First-principles data

formula, space group, functional, result
hafnium gallium germanide Hf2GaGe3, R-3m, r²SCAN, density 10.02 g/cm³; mean distance to the nearest neighbour 2.684 Å; lattice constant a 5.517 Å; lattice constant c 12.16 Å; mean distance from the Ge site to its 6 nearest neighbours 2.698 Å
PtPbBiO6, P312, r²SCAN, density 9.354 g/cm³; mean distance to the nearest neighbour 2.052 Å; lattice constant a 5.447 Å; lattice constant c 4.887 Å; mean distance from the Bi site to its 6 nearest neighbours 2.139 Å
Zr3PtS4Se4, P3m1, r²SCAN+D3(BJ), density 5.452 g/cm³; mean distance to the nearest neighbour 2.527 Å; lattice constant a 7.326 Å; lattice constant c 5.982 Å; mean distance from Pt to its 6 nearest neighbours 2.502 Å; mean distance from Zr to its 6 nearest neighbours 2.625 Å
Ca2PtN2, I4/mmm, r²SCAN, density 6.310 g/cm³; mean distance to the nearest neighbour 2.105 Å; lattice constant a 3.584 Å; lattice constant c 12.43 Å; mean distance from the Pt site to its 2 nearest neighbours 1.908 Å